Calculations on Fe5Co6Si (space group Immm) with PBEsol+DMFT at 600 K with a fixed double counting yield a magnetic ions' share of the states at the poorer edge of the gap by DMFT, taken as 0 if there is no gap or a wide band sets it of 0.00 %.
Calculations on HfNbInC (space group P63mc) with r2SCAN meta-GGA yield a shear modulus of 102 GPa and a Young's modulus of 252 GPa.